| Formula | Symmetry | Case | Theory | Remark | Result |
|---|---|---|---|---|---|
| the first transition state in the aqueous cleavage of the Si-Ge bond of Si(OSiH3)(GeH3)2-GeH3 (a cluster model of SiGe under its native oxide) by F⁻ | - | 3 further explicit waters, etchant at 1 mol/L, associative path; at this point: Si-F forms | ωB97M-V/SMD//B3LYP-D4 | - | WBI(Si–Ge_leaving) 0.95; IAO partial charge of the central Si 0.72 e; leaving Ge atom charge (IAO) 0.22 e; Wiberg bond index of the forming Si–F bond 0.12 |
| Si(100)-(2×1), with one Cl on each dimer atom | - | etch step (*Si)2(*SiCl)GeCl → the surface without it + GeCl2(g) (GeCl2 leaving, with its neighbour's Cl; Ge in place of the reacting Si atom), 1.18 nm² cell | HSE06-D3(BJ)//r²SCAN+rVV10 | r2SCAN+rVV10 missed its lab check on desorption; for the first to leave a perfect terrace; other bonds change too | ΔE$_{rxn}$ (to separated products) 5.26 eV |
| B-Ta$_2$O$_5$ | - | $\mathrm{Be_{Ta}}$ center | G0W0@r²SCAN + r²SCAN relaxation energies | a charge may not be stable; the host's gap is unsure; the carriers probably lie mostly on the host's atoms; not converged with the cell's size; not checked against measurements | (+/0) defect level above the top of the valence band 1.73 eV |
| Al2La | Fd-3m | interstitial Cl | RPBE + defect scattering theory | not checked against measurements | residual resistivity increase per at.% of defects, dilute limit 39.0 μΩ cm per at.% |
| the aqueous equilibrium [Ga(H2O)6]³⁺ + C2F3O2⁻ ⇌ [Ga(C2F3O2)(H2O)5]²⁺ + H2O | - | ligand, in any protonation state: trifluoroacetate | ωB97M-V/SMD//B3LYP-D4 with 12 explicit outer waters plus a DLPNO-CCSD(T) correction found without them | the same calculation in ωB97M-V/SMD missed its lab check; the method's mean absolute error on like measurements is 2.3 log units | base-10 logarithm of the binding constant K at 25 °C 3.5 |
| H$_2$O + Al(OH)$_2$(SbH$_2$)(H$_2$O) reaction yielding Al(OH)$_3$(H$_2$O) + SbH$_3$ in water | - | solutes in molecular (undissociated) form, 1 M in pure water, implicit solvation only | LC-ωPBE-D3(BJ)/SMD//B3LYP-D4 | checked against only a few measurements | Δ$_r$G(25 °C) -78.2 kJ/mol |
| amorphous SiO$_2$ with a surface concentration of 1.4 free –OH sites/nm² | - | etch step (*O)3Si(OH) + HF(g) + HF(g) → (*O)3SiF + HF(g) + H2O(g) (HF replacing OH, with a second HF as the proton's relay), four-coordinate Si site, Si-O = 1.62/1.64/1.64/1.66 Å in the initial state, 1.62 Å bond dissociates, 1.45 nm² periodic cell | HSE06-D3(BJ)//r²SCAN+rVV10 | r2SCAN+rVV10 missed its lab check on barriers; one patch of a glass that a learned potential made; one site of one small amorphous model; other bonds change too; the surface is metastable, as it has a lower form | energy barrier from the adsorbed reactants to the transition state 0.71 eV; E(TS) − E(separated reactants) -0.19 eV; transition-state energy relative to the adsorbed products 0.92 eV; overall reaction barrier, taken as the greatest climb from any state to a later one on the energy profile including desorption 0.72 eV |
| the gas-phase reaction Te(vinyl)2 → TeH(vinyl) + C2H2 | - | - | ωB97M-V//PBE0-D3(BJ) | not checked against measurements | enthalpy of reaction at 298 K 146.6 kJ/mol; Gibbs free energy of reaction at 298 K and 1 bar 102 kJ/mol; Gibbs free energy of reaction at 500 K and 1 bar 71 kJ/mol; Gibbs free energy of reaction at 700 K and 1 bar 39 kJ/mol |
| gaseous AlI | - | name: aluminium monoiodide | binary-encounter-Bethe (BEB) theory on Hartree-Fock orbitals with an ωB97M-V threshold | not checked against measurements | electron-impact TICS at 70 eV 8.97 Å²; electron-impact TICS at 100 eV 7.98 Å²; electron-impact TICS at 200 eV 5.58 Å²; electron-impact TICS at 500 eV 2.98 Å²; electron-impact TICS at 1000 eV 1.73 Å² |
| reaction Ru(acac)* + H* → Ru* + Hacac* on Ru(0001) | - | Hacac: acetylacetone (enol), acac: acetylacetonate | harmonic transition-state theory on rev-vdW-DF2 | this method missed its lab check on barriers | log10 of the forward reaction rate per site in s⁻¹ at unit coverages and 200 °C -4.3; log10 of the forward reaction rate per site in s⁻¹ at unit coverages and 300 °C -1.2; log10 of the forward reaction rate per site in s⁻¹ at unit coverages and 400 °C 1.0; log10 of the reverse rate coefficient in s⁻¹ per surface site at 300 °C, for unit coverages of the reacting species 4.4 |
| reaction Ti(CH3CH(CH3)O)2N* + H* → Ti(CH3CH(CH3)O)N* + CH3CH(CH3)OH* on N/Ti-terminated TiN(100) | - | - | rev-vdW-DF2 | this method puts whole depositions too far uphill | ΔE of reaction with adsorbates at infinite separation 1.70 eV |
| the gas-phase reaction SiH3(StBu) → SiH3 + StBu | - | - | a collision-limit estimate on PBE0-D3(BJ) | not checked against measurements | log10 of the upper limit to the high-pressure-limit rate constant (s⁻¹) at 200 °C -19.7; log10 of the upper limit to the high-pressure-limit rate constant (s⁻¹) at 300 °C -13.0; log10 of the upper limit to the high-pressure-limit rate constant (s⁻¹) at 400 °C -8.4 |
| wz-GaN:Mg,Nb with 33.3% Mg and 16.7% Nb as percentages of all cation sites | - | 0 GPa, Ga$_{24}$Mg$_{16}$Nb$_8$N$_{48}$ quasirandom supercell, single configuration, one polar domain | DFT (PBEsol) | not checked against measurements | elastic stiffness C$_{11}$ 243 GPa; elastic stiffness C$_{12}$ 115 GPa; elastic stiffness C$_{13}$ 96 GPa; elastic stiffness C$_{33}$ 186 GPa; elastic stiffness C$_{44}$ 67 GPa |
| MnP-type NiSi | Pnma | As migration by the vacancy mechanism, path: the lowest for long-range travel along one line, on Si's site, paired with a vacancy of Si | DFT (PBEsol) | not checked against measurements | migration energy barrier 1.61 eV; ΔV$_m$ (> 0 if the migration barrier rises under compression) 5.1 Å^3; dE_m/dε for in-plane biaxial strain, (001) plane (ε > 0 in tension) -79 meV/%; strain derivative of the migration barrier for uniaxial stress along [100] (tensile strain positive) -60 meV/% |
| amorphous Si3N4 with 4.3 NH2 and 4.3 NH per nm² | - | reaction [C2H3O2]* + MoO2(acac)2 → acac* + [C2H3O2]MoO2(acac) (MoO2(acac)2 = bis(acetylacetonato)dioxomolybdenum) at a full inhibitor layer of acetic acid (bound by AcOH + NH2* → C2H3O2* + NH3; 4.3 per nm²), less one molecule per cell,, 1.16 nm² cell | optB88-vdW//r²SCAN+rVV10 | not checked against measurements; its edge-sharing tetrahedra may be unusually reactive; one patch of a glass that a learned potential made; the slab has a lower form | energy of the separated products relative to the separated reactants 0.53 eV |
| initially bare Cu(111), after adsorbing 4.6 S per nm² | - | 0.66 nm² cell | r²SCAN+rVV10 | from a provisional projection | mean ICOHP per S–Cu bond for S adsorbed in an fcc hollow and coordinated to 3 Cu -2.39 eV; bond order (ICOBI) averaged over the bonds from added S in a face-centred cubic (fcc) hollow to its 3 Cu neighbours 0.36 |
| short-circuited Mo(110)/wurtzite Al$_{0.67}$Sc$_{0.33}$N(0001)/Mo(110) capacitor | - | film thickness: 6 cation planes, alloy order: zigzag minority-cation chains, electrodes: bcc Mo strained to the film, interfaces: abrupt, single domain | TASK on r²SCAN+rVV10 geometries | the same calculation in r2SCAN+rVV10 missed its lab check; the film is so thin that its interfaces distort its middle; includes any change in the interface's bonding | change in electron Schottky barrier height on polarization reversal (P away from minus toward the electrode) -0.54 eV |
| isolated In⁰–Hf⁰ atom pair | - | most stable electronic state found | scalar-relativistic r²SCAN | - | highest occupied one-electron energy level at an internuclear separation of 0.9 Å -3.96 eV; highest occupied one-electron energy level at an internuclear separation of 1 Å -4.37 eV; highest occupied one-electron energy level at an internuclear separation of 1.1 Å -4.53 eV; highest occupied one-electron energy level at an internuclear separation of 1.2 Å -4.65 eV; highest occupied one-electron energy level at an internuclear separation of 1.3 Å -4.57 eV; highest occupied one-electron energy level at an internuclear separation of 1.4 Å -4.14 eV |
| am-InGaZnO$_4$ | - | O atom (bonded to 1 Ga and 3 Zn; to 1 Ga and 2 Zn without the defect; 2.98 Å from the defect) at an O vacancy (charge 0; the missing O was bonded to 2 In and 1 Zn; nearest metals Zn at 1.7 Å, In at 1.8 Å, In at 2.2 Å, Zn at 2.7 Å and Zn at 3.1 Å) | HSE06 on r²SCAN geometries | such values missed their lab check; a learned potential made the glass | C_Q(¹⁷O) 3.61 MHz |
| isolated Sc⁰–Ta⁰ atom pair | - | b = 0 trajectory on the lowest electronic state found, as a function of relative translational energy | scalar-relativistic r²SCAN | not checked against measurements; lacks spin-orbit coupling, which matters here | distance of closest approach at 1 eV 1.741 Å; distance of closest approach at 3 eV 1.659 Å; distance of closest approach at 10 eV 1.504 Å; distance of closest approach at 30 eV 1.312 Å; distance of closest approach at 100 eV 1.060 Å |
| HF adsorbed on fluorinated wurtzite ZnO(10-10), with 11.9 F per nm² | - | coverage 0.75 per nm², reacted: split into F (on Zn) and H (on O), 1 F-H bond opened | HSE06-D3//r²SCAN+rVV10 | not checked against measurements; the surface is metastable, as it has a lower form; other products may be lower | reactive adsorption energy from the gas (negative if exothermic) -1.00 eV |
| W(110) with 5.3 Cl/nm² on the terrace | - | etch step *WO2 + *Cl → WO2Cl(g) (the W is an adatom, and takes Cl from the terrace), 1.13 nm² supercell | RPBE//r²SCAN+rVV10 | not checked against measurements | reaction energy to the adsorbed products, before desorption 0.00 eV; reaction energy to the adsorbed product in its most stable configuration found -0.47 eV |
| amorphous In-Ga-Zn oxide (In:Ga:Zn = 2:2:1) | - | Zn atom (bonded to 4 O; to 5 O without the defect; 3.77 Å from the defect) at interstitial H (charge -1; as H on metal; nearest metals Ga at 1.6 Å, Ga at 2.4 Å, Zn at 2.5 Å, Zn at 3.0 Å and In at 3.5 Å) | DFT (r2SCAN) | not checked against measurements; a learned potential made the glass; usually not the lowest form at this charge; includes a lasting rearrangement of the glass; without the cell's charged background, about 0.2 eV higher per unit of positive charge; with the core hole its sign may differ | initial-state chemical shift of the Zn 1s binding energy from its mean in the defect-free film -0.18 eV; ΔE$_B$(Zn 1s, initial state) with respect to the same site in the defect-free cell -0.19 eV |
| hydrogenated amorphous silicon, with 10% H (modelled as H12Si108) | - | reaction Si-H + H2 → Si-H + H2 of one molecule with one Si-H bond, at one 1.5 Å bond picked for a low product, with the attacked Si bonded to 1 H and 3 Si, and the leaving H to 1 Si | transition-state theory on r²SCAN+rVV10 | not checked against measurements; a learned potential made the glass; other bonds change too; may be several orders of magnitude too high; no tunnelling or back reaction | log10 of the first-order rate constant in s⁻¹ at 25 °C for a molecule adjacent to the bond -32.5 |